Computed values

crystal & symmetry & case & functional & remark & vacuum work function [eV] \\
\hline
Cu$_2$STe & P4mm & ultrathin sheet, 3 ML & rev-vdW-DF2 & doubtful & 6.3 \\